Simulation summary

With r2SCAN meta-GGA, we obtain for AgAl$_4$Cu$_2$ (I4/mmm, #139) a DOS within ~0.2 eV of E$_F$ of 0.277 states/eV per atom.

Calculations on HfN$_2$Nb (P$\bar{6}$m2, #187) (1/1 superlattice) with PET-OMat-S (machine-learned potential) yield a Hill shear modulus of 149.5 GPa, an isotropic Young's modulus in the Voigt–Reuss–Hill (VRH) scheme of 382.4 GPa, a maximum phonon frequency at Γ (simulation cell) of 636.1 cm^-1, a Poisson's ratio ν$_H$ in the Hill approximation of 0.279, a polycrystalline P-wave velocity of 6.644 km s⁻¹ and a transverse wave speed c$_T$ in a polycrystalline solid of 3.680 km s⁻¹.

With HSE06 hybrid DFT, we obtain for CsF$_2$ (I4/mmm, #139) (shear strain of +1.8% between the [110] and [001] directions) (remark: doubtful: the cell may not be fully relaxed; without LO-TO splitting) a highest optical phonon frequency at Γ of 305 cm^-1.

Calculations on H$_2$HfSe (R3m, #160) ((0001)-plane biaxial strain: -0.75%) with DD-r2SCANH yield a theoretical E$_g$^dir of 1.298 eV.

Calculations on Si2Ge3C (Imm2) (+0.5% biaxial strain in the (001) plane) with GGA-PBEsol yield a mean atomic volume of 17.9 Å3/atom.

Calculations on NbRhPtAg (I-4m2) with r2SCAN meta-GGA yield a mean atomic volume of 15.6 Å3/atom.

Calculations on Hf$_2$MoSi$_6$ (C222, #21) with r2SCAN meta-GGA yield a unit-cell edge length a of 4.801 Å, a b-axis length of 8.461 Å, a lattice parameter c of 6.657 Å, a crystallographic density D$_x$ of 7.632 g cm⁻³ and an average nearest-neighbor distance of 2.577 Å.

With HSE06 hybrid DFT, we obtain for CsKS (P6$_3$/mmc, #194) a formation energy of -0.92 eV/atom.